Calculated properties

[DFT-PBEsol] (110) Au₂CuSn₄ surface (space group #12), thickness t = 3.9 Å: work function Φ = 4.32 eV
[DFT-PBEsol] Cu4Zn2SnGeSeS3Te4 (space group Cm): ΔE_mix vs. Cm Cu₄Zn₂Sn₂SeS₃Te₄ and Cm Cu₄Zn₂Ge₂SeS₃Te₄ = 5.332 meV per atom